[RPA@r2SCAN] CsRhSeS (R3m): energy relative to the composition-weighted average of CsRhSe2 and CsRhS2 in their R-3m forms = 7.158 meV/atom